Computed values

Formula	Symmetry	Case	Method	Remark	ΔHf (EF = E_VBM + Eg/2) [eV]	Favoured charge state with the Fermi energy at the middle of the band gap [e]
α-quartz silica	P3_221	potassium in an interstitial position (K_i), with the pure elements as reservoirs	r2SCAN with HSE06 band edges	a lower state may be missing; not checked against measurements	-0.07	1